Simulation summary

trigonal Sb$_3$SeBr$_7$ (space group #156) was studied in r²SCAN+rVV10, where its shortest Sb–Se bond length equals 2.75 angstrom and its shortest Sb–Br bond length equals 2.82 angstrom.
orthorhombic Y$_3$SbO$_7$ (space group #63) was studied in r2SCAN, where its shortest Sb–O bond length equals 1.97 angstrom and its shortest Y–O bond length equals 2.20 angstrom.
La2Ni2Sn (space group C2/c) was studied in r2SCAN, where its distance between nearest nickel atoms equals 2.45 angstrom, its shortest Ni–Sn bond length equals 2.73 angstrom and its shortest La–Ni bond length equals 3.00 angstrom.
Within r2SCAN, orthorhombic Ba$_3$Ga$_3$Si$_2$ (space group #63) is found to have a distance between nearest gallium atoms of 2.44 angstrom, a shortest Ga–Si bond length of 2.51 angstrom, a shortest Ba–Ga bond length of 3.36 angstrom and a shortest Ba–Si bond length of 3.37 angstrom.
tetragonal K$_4$CdV$_5$O$_{15}$Cl (space group #75) was studied in r2SCAN, where its shortest V–O bond length equals 1.58 angstrom, its shortest Cd–O bond length equals 2.24 angstrom, its shortest Cd–Cl bond length equals 2.59 angstrom and its shortest K–O bond length equals 2.74 angstrom.
NbMn4Fe (space group F-43m) was studied in r2SCAN, where its distance between nearest manganese atoms equals 2.38 angstrom, its shortest Mn–Fe bond length equals 2.83 angstrom and its shortest Nb–Mn bond length equals 2.83 angstrom.
C5H4ClNO3S (space group P21/c) was studied in r²SCAN+rVV10, where its shortest H–N bond length equals 1.04 angstrom, its shortest C–H bond length equals 1.08 angstrom, its distance between nearest carbon atoms equals 1.38 angstrom, its shortest O–S bond length equals 1.45 angstrom and its shortest C–Cl bond length equals 1.71 angstrom.
Within r2SCAN, orthorhombic LaNiZr$_2$N$_4$ (space group #63) is found to have a shortest Ni–N bond length of 1.95 angstrom, a shortest Zr–N bond length of 2.15 angstrom and a shortest La–N bond length of 2.46 angstrom.